compound, case, theory, average C-Mo distance in the surface bonds [angstrom], average N-Mo distance in the surface bonds [angstrom], mean charge of a molecule's largest adsorbed fragment from Bader analysis [e], "Δμ_z of the cell relative to the uninhibited surface, with z along the outward normal and positive meaning positive end outward [e Å]"
clean molybdenum (110) surface, "inhibitor layer of pyridine (bound by pyridine → C5H4N* + ½ H2), A = 1.54 nm², θ = 0.7 molecules nm⁻²", r2SCAN+rVV10, 2.41, 2.05, -1.32, 0.29